DFT results

ordered Hf₀.₅Zr₀.₅O₂ (space group #7), Mg(Hf)-Y(Zr) associate, ordered alloy, ground-state structure in each charge state; DD-r²SCAN (remark: the pair may not be bound; not checked against measurements); lowest eigenvalue of the elastic dipole tensor in charge state -3, with the Fermi level at the VBM (positive for lattice expansion) 6.6 eV; intermediate principal value of the force dipole tensor (elastic dipole, positive for dilation of the crystal) in the -3 charge state, EF at the valence band top 17.0 eV; largest principal value of the elastic dipole tensor in charge state -3 with the Fermi level at the VBM (positive for lattice expansion) 19.5 eV
4H-CSi, B(C)-Sc(Si) associate, minimum-energy configuration at every charge state; DD-r²SCAN (remark: not checked against measurements); lowest eigenvalue of the elastic dipole tensor in charge state -1, with the Fermi level at the VBM (positive for lattice expansion) 14.3 eV; intermediate principal value of the force dipole tensor (elastic dipole, positive for dilation of the crystal) in the -1 charge state, EF at the valence band top 22.2 eV; largest principal value of the elastic dipole tensor in charge state -1 with the Fermi level at the VBM (positive for lattice expansion) 23.4 eV
diamond cubic Si (space group #227), Se(Si)-Niᵢ associate, minimum-energy configuration at every charge state; HSE06; lowest eigenvalue of the elastic dipole tensor in charge state +1, with the Fermi level at the VBM (positive for lattice expansion) 3.6 eV; intermediate principal value of the force dipole tensor (elastic dipole, positive for dilation of the crystal) in the +1 charge state, EF at the valence band top 6.1 eV; largest principal value of the elastic dipole tensor in charge state +1 with the Fermi level at the VBM (positive for lattice expansion) 8.8 eV
HfO₂ (space group #29), Sr(Hf)-Sr(Hf) associate, minimum-energy configuration at every charge state; HSE06 (remark: not checked against measurements); lowest eigenvalue of the elastic dipole tensor in charge state -2, with the Fermi level at the VBM (positive for lattice expansion) 29.1 eV; intermediate principal value of the force dipole tensor (elastic dipole, positive for dilation of the crystal) in the -2 charge state, EF at the valence band top 42.9 eV; largest principal value of the elastic dipole tensor in charge state -2 with the Fermi level at the VBM (positive for lattice expansion) 52.6 eV
c-In₂O₃, Sc(In)-Vac(In) associate, in the most stable geometry along its diffusion pathway; r2SCAN (remark: a rival form or path lies close; not checked against measurements); lowest eigenvalue of the elastic dipole tensor in charge state -3, with the Fermi level at the VBM (positive for lattice expansion) 3.1 eV; intermediate principal value of the force dipole tensor (elastic dipole, positive for dilation of the crystal) in the -3 charge state, EF at the valence band top 4.6 eV; largest principal value of the elastic dipole tensor in charge state -3 with the Fermi level at the VBM (positive for lattice expansion) 10.3 eV
ZB AsGa, Ga(As)-Si(As) associate, minimum-energy configuration at every charge state; HSE06; lowest eigenvalue of the elastic dipole tensor in charge state -1, with the Fermi level at the VBM (positive for lattice expansion) -2.9 eV; intermediate principal value of the force dipole tensor (elastic dipole, positive for dilation of the crystal) in the -1 charge state, EF at the valence band top 5.9 eV; largest principal value of the elastic dipole tensor in charge state -1 with the Fermi level at the VBM (positive for lattice expansion) 6.4 eV
corundum (Al₂O₃), Mg(Al)-Mg(Al) associate, minimum-energy configuration at every charge state; DD-r²SCAN (remark: the supercell may bias an open shell's anisotropy; not checked against measurements); lowest eigenvalue of the elastic dipole tensor in charge state -1, with the Fermi level at the VBM (positive for lattice expansion) 9.8 eV; intermediate principal value of the force dipole tensor (elastic dipole, positive for dilation of the crystal) in the -1 charge state, EF at the valence band top 19.1 eV; largest principal value of the elastic dipole tensor in charge state -1 with the Fermi level at the VBM (positive for lattice expansion) 22.0 eV
cubic O₃Sc₂ (space group #206), Cᵢ, in the most stable geometry along its diffusion pathway; PBEsol (remark: a rival form or path lies close; not checked against measurements); lowest eigenvalue of the elastic dipole tensor in charge state -2, with the Fermi level at the VBM (positive for lattice expansion) 7.3 eV; intermediate principal value of the force dipole tensor (elastic dipole, positive for dilation of the crystal) in the -2 charge state, EF at the valence band top 9.1 eV; largest principal value of the elastic dipole tensor in charge state -2 with the Fermi level at the VBM (positive for lattice expansion) 20.9 eV
zircon (O₄SiZr), Al(Si)-Vac(O) associate, minimum-energy configuration at every charge state; DD-r²SCAN (remark: not checked against measurements); lowest eigenvalue of the elastic dipole tensor in charge state +1, with the Fermi level at the VBM (positive for lattice expansion) -2.4 eV; intermediate principal value of the force dipole tensor (elastic dipole, positive for dilation of the crystal) in the +1 charge state, EF at the valence band top 3.2 eV; largest principal value of the elastic dipole tensor in charge state +1 with the Fermi level at the VBM (positive for lattice expansion) 14.7 eV
alpha-quartz O₂Si (space group #154), B(Si)-Mg(Si) associate, minimum-energy configuration at every charge state; r2SCAN (remark: the supercell may bias an open shell's anisotropy; not checked against measurements); lowest principal value of the force dipole tensor at defect charge q = 0 (positive when it dilates the crystal) -7.4 eV; intermediate eigenvalue of the elastic dipole tensor in charge state 0 (positive for lattice expansion) 0.7 eV; maximum eigenvalue of the elastic dipole tensor Pij for q = 0 (positive = expansive) 7.1 eV
diamond (C), O(C)-Vac(C) associate, minimum-energy configuration at every charge state; DD-r²SCAN (remark: the spin is unsure); lowest eigenvalue of the elastic dipole tensor in charge state -1, with the Fermi level at the VBM (positive for lattice expansion) -5.8 eV; intermediate principal value of the force dipole tensor (elastic dipole, positive for dilation of the crystal) in the -1 charge state, EF at the valence band top 5.6 eV; largest principal value of the elastic dipole tensor in charge state -1 with the Fermi level at the VBM (positive for lattice expansion) 20.0 eV
wurtzite AlN (space group #186), Ge(Al)-Zr(Al) associate, minimum-energy configuration at every charge state; HSE06 (remark: not checked against measurements); lowest principal value of the force dipole tensor at defect charge q = 0 (positive when it dilates the crystal) 11.8 eV; intermediate eigenvalue of the elastic dipole tensor in charge state 0 (positive for lattice expansion) 19.9 eV; maximum eigenvalue of the elastic dipole tensor Pij for q = 0 (positive = expansive) 27.2 eV